According to DFT-PBE, a free-standing 2D crystal of NbSn₂SSe₅ (in-plane strain: +1%, biaxial) has a calculated band gap of 0.00 eV.
According to LAK, a sheet of MoSe2 (+1% biaxial strain in its plane) has a calculated band gap of 1.39 eV.
At the HSE06@PBE level, In₃P₂As (space group Imm2) shows a calculated band gap of 0.93 eV.
At the DFT-PBE level, AsTaF8 (space group Cmmm) shows a calculated band gap of 2.76 eV.
According to DFT (LDA), BiSb₃Se₃Te₃ (space group R3m) (under biaxial strain of -0.75% in the (001) plane) (remark: doubtful: the gap is so narrow that the bands may be crossed or inverted) has a calculated band gap of 0.13 eV.
At the DFT-PBE level, Mg₃Cd₅O₈ (space group Pm) shows a calculated band gap of 0.64 eV.
At the DFT-PBE level, Au3Pd2Cu2Al2 (space group P3m1) (-0.75% uniaxial strain along [0001]) shows a calculated band gap of 0.00 eV.
According to LAK, Y₂GaIn₂As (space group Amm2) has a calculated band gap of 0.00 eV.